Formula; Space group; System; Functional; Electronic density of states near the Fermi level (within about 0.4 eV) [states/eV per atom]
MoSi2-type Ti2Pd; No. 139; Rh_Ti center, on 1 of 18 sublattice sites; MS-PBEl; 0.811
Y2PdAu3Al4; No. 115; Pt_Pd center, on 1 of 4 sublattice sites; HSE06; 0.385